Calculated properties

## Sc4AgCu in P4/mmm, (110) surface plane, d_slab = 9.1 Å
r²SCAN results
remark: doubtful
DOS near EF (about ±0.2 eV): 1.002 states/eV per atom
maximum local spin moment: 0.303 μ_B

## Ru4CuAl5 in P4/m
HSE results
DOS near EF (about ±0.2 eV): 0.210 states/eV per atom

## V9Ir in C2/m
vdW-DF2 results
DOS near EF (about ±0.2 eV): 1.154 states/eV per atom

## Ti3Ga in Pm-3m, (111) surface, 6.9 Å film
SG4 results
DOS near EF (about ±0.2 eV): 1.970 states/eV per atom

## LaInO in P4/nmm, (100) surface plane, d_slab = 6.1 Å
HSE results
remark: doubtful
DOS near EF (about ±0.2 eV): 0.348 states/eV per atom

## V5Al2 in C2/m, (001) surface plane, d_slab = 19.9 Å
r²SCAN results
DOS near EF (about ±0.2 eV): 1.095 states/eV per atom

## MgSc3Pd2, (110)-oriented film, ~12 Å thick, outermost Mg replaced by Zn
GAM results
DOS near EF (about ±0.2 eV): 1.007 states/eV per atom

## SrZnGa in P63/mmc
mBEEF results
DOS near EF (about ±0.2 eV): 0.739 states/eV per atom

## BaRhIrSn2 in I-4m2, (100) surface plane, d_slab = 8.9 Å
r²SCAN results
DOS near EF (about ±0.2 eV): 0.471 states/eV per atom

## Cu2SbTe3 in Cc, (010) surface plane, d_slab = 7.3 Å
GGA-PBEsol results
DOS near EF (about ±0.2 eV): 0.651 states/eV per atom

## LuWO4 in P2/c, (010) surface plane, d_slab = 5.5 Å
HSE03 results
DOS near EF (about ±0.2 eV): 0.508 states/eV per atom

## Hf3Mn2Fe in P4/mmm
GGA-PBEsol results
DOS near EF (about ±0.2 eV): 0.862 states/eV per atom
spin polarisation near the Fermi level: -52.79 %
polycrystalline shear modulus in the Voigt-Reuss-Hill approximation: 76.56 GPa
Young's modulus (Voigt–Reuss–Hill average): 200.3 GPa
second-order elastic constant C11: 314.7 GPa
second-order elastic constant C12: 108.5 GPa

## Sc3FeGa3Sn2 in P-62m, (10-10) surface plane, d_slab = 6.0 Å
DFT-LDA results
DOS near EF (about ±0.2 eV): 0.700 states/eV per atom

## YOs2Si2 in I4/mmm, (100) surface plane, d_slab = 8.2 Å
DFT-LDA results
DOS near EF (about ±0.2 eV): 0.854 states/eV per atom

## Zr4NbN4 in I4/m, (100) surface plane, d_slab = 7.1 Å
HSE results
DOS near EF (about ±0.2 eV): 0.280 states/eV per atom

## ZrPd2Cu in I4/mmm, (100) surface plane, d_slab = 7.9 Å
r²SCAN+rVV10 results
DOS near EF (about ±0.2 eV): 0.871 states/eV per atom

## Cu2Al in P-3m1, (10-10) surface plane, d_slab = 10.7 Å
PBEsol+D3(BJ) results
DOS near EF (about ±0.2 eV): 0.337 states/eV per atom

## TaB2 in I41/amd, (110) surface plane, d_slab = 11.2 Å
r²SCAN+D3(BJ)+SOC results
DOS near EF (about ±0.2 eV): 0.249 states/eV per atom

## HfTi3Ga2 in Pmc21, (010) surface, 8.3 Å film
rev-vdW-DF2 results
DOS near EF (about ±0.2 eV): 1.600 states/eV per atom

## Fe2CuAl3 in P4/mmm
GGA-PBEsol results
DOS near EF (about ±0.2 eV): 0.810 states/eV per atom
spin polarisation near the Fermi level: -21.50 %
polycrystalline shear modulus in the Voigt-Reuss-Hill approximation: 94.50 GPa
Young's modulus (Voigt–Reuss–Hill average): 239.2 GPa
second-order elastic constant C11: 249.0 GPa
second-order elastic constant C12: 142.2 GPa

## Cr4N in Fdd2, (110) surface plane, d_slab = 9.4 Å
GAM results
DOS near EF (about ±0.2 eV): 1.038 states/eV per atom

## Ag5Cu2 in R-3m
BEEF-vdW results
DOS near EF (about ±0.2 eV): 0.273 states/eV per atom

## Sc3SiSe2 in C2/c, (010) surface plane, d_slab = 5.7 Å
r²SCAN results
DOS near EF (about ±0.2 eV): 0.551 states/eV per atom

## CuBi in Pmma
BEEF-vdW results
DOS near EF (about ±0.2 eV): 0.326 states/eV per atom